First-principles data

r2SCAN meta-GGA predicts that BaOCNI (Pnma, No. 62) has an electron Fröhlich parameter α_e of 4.07, an electron-polaron binding energy E_b of 94 meV, a polaron mass for electrons of 2.3 mₑ, a Fröhlich polaron coupling constant for holes of 8.03 and an average energy of the polar longitudinal-optic modes of 22 meV.
r2SCAN meta-GGA gives SrSiN2 (P2_1/c, No. 14) a Sr-projected mean phonon frequency of 129 1/cm, a Si-projected mean phonon frequency of 530 1/cm and a N-projected mean phonon frequency of 554 1/cm.
HSE06+SOC gives holes in C10H16Li4N2O10 (P-1) (remark: The holes are so heavy that they may hop rather than move in bands, which the calculation assumes) a peak τ-scaled power factor σS²/τ at 300 K of 3.5 ×10¹⁰ W/(m K² s), a peak τ-scaled power factor σS²/τ at 600 K of 3.5 ×10¹⁰ W/(m K² s) and a peak τ-scaled power factor σS²/τ at 900 K of 3.5 ×10¹⁰ W/(m K² s).
r²SCAN+U gives MnPtF6 (R-3) a Δa/a_0 in percent at a ΔV/V_0 of 1% of 0.55 and a percentage lattice strain Δc/c at 1% volume dilatation of -0.11.
r²SCAN+SOC gives conduction-band electrons in InSb2Se (C2/m, No. 12) (remark: The undoped crystal's own electrons and holes change the coefficient by 10 μV/K or more up to 10¹⁹ per cm³ at 300 K, up to 10²⁰ at 600 K and up to 10²⁰ at 900 K, and the second set's often at heavier doping and lower temperature too. Those values, of which some even have their sign reversed, hang on the overlap, and on giving electrons and holes the same relaxation time. r2SCAN can close a real gap. HSE06 gives these bands a gap of 0.17 eV) a Seebeck coefficient at 600 K and a carrier concentration of 1e+18 cm⁻³ of 14 uV/K, a Seebeck coefficient at 600 K and a carrier concentration of 1e+19 cm⁻³ of -11 uV/K, a Seebeck coefficient at 600 K and a carrier concentration of 1e+20 cm⁻³ of -134 uV/K and a Seebeck coefficient at 600 K and a carrier concentration of 1e+21 cm⁻³ of -71 uV/K.
r²SCAN+SOC gives p-type transport in MgAs2 (I4_122, No. 98) a peak τ-scaled power factor σS²/τ at 300 K of 4.9 ×10¹⁰ W/(m K² s), a peak τ-scaled power factor σS²/τ at 600 K of 18 ×10¹⁰ W/(m K² s) and a peak τ-scaled power factor σS²/τ at 900 K of 32 ×10¹⁰ W/(m K² s).
HSE06+SOC predicts that holes in LaYCrN4 (P21/m) has a Seebeck coefficient at 300 K and a carrier concentration of 1e+18 cm⁻³ of 609 uV/K, a Seebeck coefficient at 300 K and a carrier concentration of 1e+19 cm⁻³ of 411 uV/K, a Seebeck coefficient at 300 K and a carrier concentration of 1e+20 cm⁻³ of 218 uV/K and a Seebeck coefficient at 300 K and a carrier concentration of 1e+21 cm⁻³ of 65 uV/K.
r2SCAN meta-GGA gives Sc2TeO6 (P321, No. 150) an electron Fröhlich parameter α_e of 2.34, an electron-polaron binding energy E_b of 191 meV, a polaron mass for electrons of 1.5 mₑ and an average energy of the polar longitudinal-optic modes of 79 meV.
r²SCAN+U gives Ni2MgO4 (I4_1/a, No. 88) an a-axis thermal pressure coefficient at 300 K of 3.1 MPa/K, a thermal pressure slope ∂P_th/∂T along b at 300 K of 3.1 MPa/K and a thermal pressure coefficient along the c axis at 300 K of 3.6 MPa/K.
r²SCAN and HSE06 gives β-MnS (F-43m) a maximum e_33 over all directions of 0.16 C/m2, a maximum longitudinal piezoelectric strain coefficient of 3.1 pC/N, a largest piezoelectric shear constant d of 5.4 pC/N, a hydrostatic piezoelectric strain coefficient (magnitude) of 0.0 pC/N, a maximum g_33 over all directions of 45.7 mV m/N and a maximum thickness-mode electromechanical coupling coefficient k_t² of 0.4 %.
HSE06 hybrid DFT gives AuRbCl4 (C2/c, No. 15) an optical permittivity ε_opt of 3.21, an index of refraction of 1.79, a birefringence magnitude of 0.136, a reflectance in the transparent region below the gap of 0.080 and an electronic dipole polarizability of 17.1 Å³ per formula unit. In experiments on it, the refractive index is 1.902 (at 589 nm, greatest principal value).
r²SCAN+rVV10 gives DyTlTe2 (R-3m, No. 166) a maximum phonon frequency of 161 1/cm, a highest Γ-point LO phonon wavenumber of 161 1/cm, a DOS-weighted average phonon frequency ω_av of 82 1/cm, a Debye characteristic temperature from the first moment of the phonon spectrum of 157 K, a maximum phonon gap of 0 1/cm and a phonon zero-point energy E_ZP of 15.2 meV per atom.
r2SCAN meta-GGA predicts that La3CuGeS7 (P63) has a nearest-neighbour bond length d(Ge–S) of 2.19 angstrom, a nearest-neighbour bond length d(Cu–S) of 2.25 angstrom and a nearest-neighbour bond length d(La–S) of 2.88 angstrom.
r2SCAN meta-GGA gives Zn9Mg2Ca (R-3m, No. 166) an electrical resistivity at 300 K of 15 μΩ cm.
r2SCAN meta-GGA gives TiCuO3 (P-1, No. 2) a maximum phonon frequency of 797 1/cm, a highest Γ-point LO phonon wavenumber of 797 1/cm, a DOS-weighted average phonon frequency ω_av of 366 1/cm, a Debye characteristic temperature from the first moment of the phonon spectrum of 703 K, a maximum phonon gap of 0 1/cm and a phonon zero-point energy E_ZP of 68.1 meV per atom.
HSE06+SOC predicts that Cu2Bi2O2TeS (P4mm, No. 99) has a S (undoped, τ ∝ 1/DOS, 300 K) of -414 uV/K, a S (undoped, τ ∝ 1/DOS, 600 K) of -226 uV/K and a S (undoped, τ ∝ 1/DOS, 900 K) of -170 uV/K.
HSE06+SOC gives p-type transport in WZnN2 (P6_3mc, No. 186) a Seebeck coefficient at 600 K and a carrier concentration of 1e+18 cm⁻³ of 45 uV/K, a Seebeck coefficient at 600 K and a carrier concentration of 1e+19 cm⁻³ of 265 uV/K and a Seebeck coefficient at 600 K and a carrier concentration of 1e+20 cm⁻³ of 119 uV/K.
r²SCAN+SOC predicts that conduction-band electrons in rock-salt LaP (Fm-3m, No. 225) (remark: The undoped crystal's own electrons and holes change the coefficient by 10 μV/K or more up to 10¹⁹ per cm³ at 300 K, up to 10¹⁹ at 600 K and up to 10²⁰ at 900 K, and the second set's often at heavier doping and lower temperature too. Those values hang on the gap, and on giving electrons and holes the same relaxation time. r2SCAN usually makes a gap too narrow. HSE06 gives these bands a gap of 0.07 eV) has a maximum power factor per unit relaxation time (PF/τ) for Seebeck magnitudes ≥ 100 μV/K at 900 K of 37 ×10¹⁰ W/(m K² s).
HSE06+SOC predicts that holes in Pt3Ga7 (Im-3m) has a Seebeck coefficient at 600 K and a carrier concentration of 1e+18 cm⁻³ of -1 uV/K, a Seebeck coefficient at 600 K and a carrier concentration of 1e+19 cm⁻³ of -1 uV/K, a Seebeck coefficient at 600 K and a carrier concentration of 1e+20 cm⁻³ of -2 uV/K and a Seebeck coefficient at 600 K and a carrier concentration of 1e+21 cm⁻³ of -6 uV/K.
r²SCAN+rVV10 gives SnBi2Te4 (R-3m, No. 166) (at 300 K) a median group velocity of heat-carrying phonons along the direction of lowest thermal conductivity of 0.69 km/s and a median lifetime of heat-carrying phonons along the direction of lowest thermal conductivity of 25 ps.
r2SCAN meta-GGA predicts that YLu15O24 (C2, No. 5) has a maximum thickness-shear electromechanical coupling coefficient k² of 0.0 %, a thin-film piezo coefficient e31f (max.) of 0.02 C/m2 and a maximum energy harvesting figure of merit of 0 GPa.
r2SCAN meta-GGA predicts that Sr2InF7 (P21/c) (at 300 K) has a phonon frequency below which 50% of the heat is carried of 46 1/cm and a phonon frequency below which 90% of the heat is carried of 143 1/cm.
r2SCAN meta-GGA predicts that YN (P6_3/mmc, No. 194) has an optical permittivity ε_opt of 6.31, an ionic permittivity of 29.4, an index of refraction of 2.51, a birefringence magnitude of 0.254, a reflectance in the transparent region below the gap of 0.185 and an electronic dipole polarizability of 5.23 Å³ per formula unit.
r²SCAN+rVV10 predicts that Na3SmBr6 (R-3) (remark: 4f levels left out) has an energy above the convex hull of 38 meV per atom and a D_calc of 3.75 g/cm³.
r2SCAN meta-GGA gives Dy2CuGe4O12 (P-1) (remark: without LO-TO splitting) a highest optical phonon frequency at Γ of 885 1/cm.
r²SCAN+SOC gives holes in WMo2Te2Se4 (P3m1) (remark: The undoped crystal's own electrons and holes change the coefficient by 10 μV/K or more up to 10¹⁹ per cm³ at 600 K and up to 10²⁰ at 900 K, and the second set's often at heavier doping and lower temperature too. Those values, of which some even have their sign reversed, hang on the gap, and on giving electrons and holes the same relaxation time. r2SCAN usually makes a gap too narrow. HSE06 gives these bands a gap of 0.69 eV) a Seebeck coefficient at 600 K and a carrier concentration of 1e+18 cm⁻³ of 194 uV/K, a Seebeck coefficient at 600 K and a carrier concentration of 1e+19 cm⁻³ of 457 uV/K, a Seebeck coefficient at 600 K and a carrier concentration of 1e+20 cm⁻³ of 273 uV/K and a Seebeck coefficient at 600 K and a carrier concentration of 1e+21 cm⁻³ of 90 uV/K.
r²SCAN+U gives Y2FeRuO7 (Imma) (at 300 K) a lattice thermal conductivity along the a axis of 3.1 W/m·K, a LTC along the b-axis of 3.0 W/m·K and a lattice thermal conductivity along the c axis of 2.9 W/m·K.
HSE06+SOC gives holes in Zr2TiSnO8 (P2) a peak τ-scaled power factor σS²/τ at 300 K of 17 ×10¹⁰ W/(m K² s), a peak τ-scaled power factor σS²/τ at 600 K of 29 ×10¹⁰ W/(m K² s) and a peak τ-scaled power factor σS²/τ at 900 K of 33 ×10¹⁰ W/(m K² s).
r2SCAN meta-GGA predicts that Sn2Ca3O7 (Cmc2_1, No. 36) (at 600 K) has an upper cut-off frequency enclosing 50% of the integrated spectral thermal conductivity κ(ω) for 100 nm grains of 70 1/cm and an upper cut-off frequency enclosing 90% of the integrated spectral thermal conductivity κ(ω) for 100 nm grains of 297 1/cm.
r²SCAN+U gives Sr2CoNbO6 (Fm-3m) a maximum phonon frequency of 847 1/cm, a DOS-weighted average phonon frequency ω_av of 347 1/cm, a Debye characteristic temperature from the first moment of the phonon spectrum of 666 K, a maximum phonon gap of 100 1/cm, a phonon zero-point energy E_ZP of 64.6 meV per atom and a c_v at 298 K of 0.457 J g⁻¹ K⁻¹.
r2SCAN meta-GGA predicts that Ag2CaF8 (P4/mcc, No. 124) has a 1D u_rms(Ag) at 298 K of 0.110 angstrom, a 1D u_rms(Ca) at 298 K of 0.109 angstrom and a 1D u_rms(F) at 298 K of 0.160 angstrom.
r2SCAN meta-GGA predicts that MoTeO6 (R-3, No. 148) has a static k value of 54.